When an O atom (neighbours Zn at 2.05 Å (which has 6 O), In at 2.11 Å (5 O), In at 2.15 Å (5 O), In at 2.25 Å (6 O)) in amorphous In-Ga-Zn-O (In:Ga:Zn = 4:1:1) (no defects, quench #1, broadening = 1 eV, energy calibrated to expt. ZnO peak) is calculated with r²SCAN with a full core hole (remark: not checked against measurements; a learned potential made the glass), the peak cross-section of the O K-edge absorption (1st of 2 peaks) is 1.01 Mb and the peak cross-section of the O K-edge absorption (2nd of 2 peaks) is 0.80 Mb.
We ran harmonic transition-state theory on rev-vdW-DF2 on the reaction AlH(iPr-amd)* → AlH* + iPr-amd* on Al/Co-terminated CoAl(110) (iPr-amd: N,N'-diisopropylacetamidinate) (remark: this method missed its lab check on barriers; a much lower path may exist; DFT didn't follow the whole path) and found that its log10 of the forward rate constant in s⁻¹ (200 °C) is -14.8, its log10 of the forward rate constant in s⁻¹ (300 °C) is -10.4, its log10 of the forward rate constant in s⁻¹ (400 °C) is -7.4 and its log10 of the backward rate constant in s⁻¹ (300 °C, per site at unit coverages) is 1.4.
When Ruᵢ migration in WSi₂ [I4/mmm, no. 139] is calculated with RPBE on r²SCAN geometries (remark: not checked against measurements), the migration barrier (within the (001) plane) is 2.76 eV and the migration barrier (in all three dimensions) is 2.98 eV.
When the reaction Al(C2H5)(MeCp)* → Al(C2H5)* + (MeCp)* on Al/Sc-terminated Al3Sc(111) is calculated with RPBE//rev-vdW-DF2, the activation barrier from the adsorbed reactant is 0.05 eV.
When hexagonal VB₂ (r2SCAN-relaxed structure) is calculated with r²SCAN, the ballistic conductance per area (across the (0001) plane) is 1.17 ×10¹⁵ S/m², the ballistic conductance per area (across the (10-10) plane) is 0.978 ×10¹⁵ S/m², the ballistic conductance per area (across the (11-20) plane) is 0.981 ×10¹⁵ S/m² and the ballistic conductance per area (across the (10-11) plane) is 1.04 ×10¹⁵ S/m².
When an O atom (bonded to 2 In and 1 Ga; 3.29 Å from the defect) at an O vacancy holding one H (charge -1; as H on metal; the missing O was bonded to 2 In, 1 Ga and 1 Zn; nearest metals Zn at 1.9 Å, In at 2.0 Å, In at 2.5 Å, Ga at 2.6 Å and Zn at 3.2 Å) in amorphous In-Ga-Zn-O (In:Ga:Zn = 2:1:2) is calculated with r²SCAN (remark: not checked against measurements; a learned potential made the glass; metals trap two of the electrons, and in HSE06 such forms are almost never as stable as charge +1; without the cell's charged background, about 0.2 eV higher per unit of positive charge; with the core hole its sign may differ), the initial-state O 1s binding-energy shift (relative to its element's mean in the defect-free film) is -0.48 eV and the initial-state O 1s binding-energy shift (relative to the same atom without the defect) is -0.03 eV.
We ran ωB97M-V//ωB97X-D3(BJ) on the gas-phase dissociation AsCl2(NEtMe) → AsCl2 + NEtMe (remark: not checked against measurements) and found that its bond dissociation energy at 0 K is 2.53 eV.
We ran harmonic transition-state theory on RPBE//rev-vdW-DF2 on CH₃CH₂CH₂C(a) → CH₃CH₂CHC(a) + H(a) on the Co(0001) facet and found that its log10 of the forward rate constant in s⁻¹ (200 °C) is 6.4, its log10 of the forward rate constant in s⁻¹ (300 °C) is 7.6, its log10 of the forward rate constant in s⁻¹ (400 °C) is 8.4 and its log10 of the backward rate constant in s⁻¹ (300 °C, per site at unit coverages) is 8.1.
We ran HSE06-D3//r²SCAN+rVV10 on AlMe3 adsorbed on GaAs(110), with one OH on each top Ga and one H on each top As (adsorbed as the whole molecule, 0.74 per square nanometre) (remark: not checked against measurements; the surface is metastable, as it has a lower form; at best metastable, as a reacted form is lower in r2SCAN+rVV10) and found that its adsorption energy (against half a free Al2Me6 molecule) is -1.08 eV.
We ran RPBE//rev-vdW-DF2 on the reaction Si(CH3)2(CHCH2)* → Si(CH3)2* + CH2CH* on Cu(111) (remark: not checked against measurements) and found that its reaction energy (each species adsorbed separately) is 0.88 eV.
When the reaction TiH(NH2)F* → Ti(NH2)F* + H* on N/Ti-terminated TiN(100) is calculated with RPBE//rev-vdW-DF2, the activation barrier from the adsorbed reactant is 1.21 eV.
When RuCp2 adsorbed on fluorinated β-Ga2O3(010), with 2.9 terminal F and 8.7 bridging F per nm² (coverage 0.73 per nm², intact) is calculated with r²SCAN+rVV10 (remark: not checked against measurements; the surface is metastable, as it has a lower form; a bond of the surface opens), the adsorption energy (negative if bound) is -1.59 eV.
We ran PW6B95-D3(BJ)//ωB97X-D3(BJ) on the prereaction complex for the addition MoO₂Cl₂(g) + H₂O(g) → MoO(OH)₂Cl₂(g) (calculated as a singlet) (remark: not checked against measurements) and found that its enthalpy at 298 K relative to the separated reactants is -31.1 kJ/mol.
When Ti(OMe)4 adsorbed on bare Ir(111) (adsorbed as the whole molecule, 0.98 per square nanometre) is calculated with r²SCAN+rVV10, the shortest bond from adsorbate Ti to surface Ir is 2.43 Å, the shortest bond from adsorbate O to surface Ir is 2.09 Å, the largest change in Ti-O bond length on adsorption is 0.230 Å and the largest change in C-O bond length on adsorption is 0.019 Å.
When the etch step (*O)3SiF + H2S(g) → (*O)2SiF(SH) + *OH (H2S breaking the Si-O back bond) on amorphous SiO2 with 4.1 OH per nm² (at the Si that starts bonded to F at 1.58, O at 1.60, O at 1.61 and O at 1.63 Å, whose 1.63 Å bond breaks, 1.45 nm² cell) is calculated with HSE06-D3(BJ)//r²SCAN+rVV10 with a ωB97M-V cluster correction (remark: not checked against measurements; one patch of a glass that a learned potential made; one site of one small amorphous model; the reference surface relaxed to a lower form; the surface is metastable, as it has a lower form), the adsorption energy before reaction (negative if bound) is -0.45 eV and the reaction energy (from the separated reactants to the product) is -0.35 eV.
We ran harmonic transition-state theory on rev-vdW-DF2 on RuHCl₃(a) → RuCl₃(a) + H(a) on the Ru(0001) facet (remark: this method missed its lab check on barriers) and found that its log10 of the forward rate constant in s⁻¹ (200 °C) is 9.5, its log10 of the forward rate constant in s⁻¹ (300 °C) is 10.3, its log10 of the forward rate constant in s⁻¹ (400 °C) is 10.9 and its log10 of the backward rate constant in s⁻¹ (300 °C, per site at unit coverages) is 11.0.
When the As(N)–P(N) center in alpha-GaN (defect charge of +2) is calculated with r²SCAN (remark: such values missed their lab check, which had only other elements), the initial-state Ga 2p binding-energy shift from the perfect crystal (one atom 1.9 Å from the defect's centre) is 1.88 eV, the initial-state Ga 2p binding-energy shift from the perfect crystal (mean over 2 atoms 2.7 Å from the defect's centre) is 0.94 eV, the initial-state Ga 2p binding-energy shift from the perfect crystal (mean over 2 atoms 2.8 Å from the defect's centre) is 0.97 eV and the initial-state Ga 2p binding-energy shift from the perfect crystal (mean over 2 atoms 3.6 Å from the defect's centre) is 1.35 eV.
When a free-standing (100) film of 6 cation layers cut from brookite (Pbca) TiO2 (indexed on a 9.2 × 5.4 × 5.1 Å cell, with 3 H2O taken up on each face per 28 Å² cell) is calculated with r²SCAN on r²SCAN+rVV10 geometries (remark: not checked against measurements; these methods wrongly put other TiO2 phases below rutile), the energy relative to the bulk rutile (P42/mnm) phase and free H2O at 0 K is -189.8 meV per cation and the energy of the crystal that it was cut from relative to the bulk rutile (P42/mnm) phase is -28.7 meV per cation.
We ran scalar-relativistic r²SCAN on an isolated system of one neutral argon atom and one neutral cadmium atom (lowest electronic state found, unrestricted calculation) and found that its net number of unpaired spins (2.4 Å apart) is 0.00, its net number of unpaired spins (2.6 Å apart) is 0.00, its net number of unpaired spins (2.8 Å apart) is 0.00, its net number of unpaired spins (3 Å apart) is 0.00, its net number of unpaired spins (3.25 Å apart) is 0.00 and its net number of unpaired spins (3.5 Å apart) is 0.00.
When the gas-phase dissociative ionization e⁻ + PdCp(OH) → PdCp + OH⁺ + 2 e⁻ is calculated with PBE0-D3(BJ)//ωB97X-D3(BJ) (remark: not checked against measurements; a ground state's spin is unsure; a structure keeps a stray imaginary mode), the thermochemical threshold energy at 0 K is 15.66 eV.
When SiCl₄ on unpassivated IrO₂(110) (adsorbed as the whole molecule, 0.83 per square nanometre) is calculated with rev-vdW-DF2 (remark: the thin slab distorts; at best metastable, as a reacted form is lower in r2SCAN+rVV10), the shortest bond from adsorbate Cl to surface Ir is 2.46 Å.
When an isolated system of one neutral aluminum atom and one neutral argon atom (lowest potential curve found, separated-atom asymptote set to zero) is calculated with scalar-relativistic LDA (remark: not checked against measurements), the interaction energy (1.5 Å apart) is 10.19 eV, the interaction energy (1.6 Å apart) is 6.881 eV, the interaction energy (1.8 Å apart) is 3.209 eV, the interaction energy (2 Å apart) is 1.514 eV, the interaction energy (2.2 Å apart) is 0.686 eV and the interaction energy (2.4 Å apart) is 0.266 eV.
When S segregant at the Ti-terminated Ru(0001)/TiN(111) coincidence interface (1.01 nm² of interface per solute atom, surface cell ratio 16:13, relative rotation 13.9°, residual TiN strain 0.3% / 0.3%) is calculated with RPBE (remark: not checked against measurements; an idealized interface, with no sites tried inside the TiN), the segregation energy from a substitutional site in bulk Ru (negative if bound) (most stable site) is -1.72 eV.
When Ru(La) in A-type La₂O₃ is calculated with r²SCAN, the Bader charge of the Ru atom (defect charge -3) is 0.26 e.